Computed values

We ran SevenNet-0 (machine-learned potential) on the Ca-Ti-Au compound CaTi2Au3 (P4/mmm) (remark: without LO-TO splitting) and found that its top zone-centre optical mode is 204 cm⁻¹.
We ran DFT (r2SCAN) on the V-Cr compound V7Cr (P-4m2) and found that its mean density of states in a window of roughly ±0.4 eV centred on E_F is 1.175 states/eV per atom, its highest Γ-point phonon frequency of the simulation cell is 331.1 cm⁻¹ and its mixing energy relative to Cr and V in the Pm-3n structure is -0.763 meV atom⁻¹.
We ran DFT (r2SCAN) on LiHg2TlS4 (lithium mercury thallium sulfide) (I-42m) and found that its effective mass of electrons is 0.13 m₀.
When WMoTiC3 (tungsten molybdenum titanium carbide) (P-6) is calculated with hybrid DFT (HSE06) (remark: without LO-TO splitting), the top zone-centre optical mode is 680 cm⁻¹.
We ran DFT (PBEsol) on In2Ga2PAs3 (R3m) (at 1 GPa) and found that its minimum optical phonon frequency ω_min at the Γ point (imaginary modes negative) is 36.74 cm⁻¹.
When 3R-tantalum(IV) sulfide (-3% uniaxial strain parallel to [0001]) is calculated with HSE06+D3(BJ), the minimum optical phonon frequency ω_min at the Γ point (imaginary modes negative) is 252.8 cm⁻¹.
We ran DFT (r2SCAN) on AsLuO8VY (I-4m2) and found that its cell parameter a is 7.045 Å, its lattice constant c is 6.256 Å, its D_calc is 5.538 g/cm^3 and its mean nearest-neighbour (NN) spacing is 1.793 Å.
We ran DFT (r2SCAN) on AlCdPSe (R3m) and found that its E_form is -0.7 eV atom⁻¹.